Calculated properties

LAK on r²SCAN geometries gives an O vacancy (charge +1) in a-Ga-Zn-O (cation ratio Ga:Zn = 1:2) (remark: not checked against measurements; a learned potential made the glass; such forms are almost never the stable ones; some sites may ionize in a larger cell; some sites aren't minima in HSE06) a total In, Ga and H hyperfine broadening of the ESR signal (1σ), average of 29 sites of 53.2 mT, a minimum standard deviation of the full EPR spectrum due to In, Ga and H hyperfine coupling among 29 sites of 1.0 mT, a SD of the complete ESR hyperfine pattern from In, Ga and H (maximum of 29 sites) of 153.1 mT and a 1σ spread among 29 sites in the standard deviation of the whole electron spin resonance pattern due to indium, gallium and hydrogen hyperfine splittings of 38.1 mT.
LAK on r²SCAN geometries gives an O vacancy with one H 3.2 Å away (charge 0; as H on metal; the missing O was bonded to 2 Ga and 1 Zn; the metals nearest to the vacant site are Ga at 1.8 Å, In at 1.9 Å, Zn at 1.9 Å, Ga at 3.2 Å and Ga at 3.3 Å) in amorphous In-Ga-Zn-O (In:Ga:Zn = 2:1:1) (remark: not checked against measurements; a learned potential made the glass; this form is never the stable one in HSE06) a standard deviation of the complete electron paramagnetic resonance line shape from hyperfine coupling to indium, gallium and hydrogen nuclei of 98.9 mT, a root-mean-square width of the entire electron spin resonance spectrum arising from indium, gallium and hydrogen hyperfine interactions (neglecting the nucleus that broadens it most) of 70.3 mT and a spin delocalization (participation ratio, fraction of the ~170-atom cell) of 0.045.
LAK on r²SCAN geometries predicts that an O vacancy holding one H (charge 0; as H on metal; the missing O was bonded to 3 Ga; nearest metals Ga at 1.6 Å, Ga at 2.0 Å, Ga at 2.1 Å, Zn at 3.2 Å and Zn at 3.3 Å) in a-Ga-Zn-O (cation ratio Ga:Zn = 1:1) (remark: not checked against measurements; a learned potential made the glass; it may ionize in a larger cell; this form is never the stable one in HSE06) has a standard deviation of the complete electron paramagnetic resonance line shape from hyperfine coupling to indium, gallium and hydrogen nuclei of 79.7 mT, a root-mean-square width of the entire electron spin resonance spectrum arising from indium, gallium and hydrogen hyperfine interactions (neglecting the nucleus that broadens it most) of 40.2 mT and a spin delocalization (participation ratio, fraction of the ~160-atom cell) of 0.050.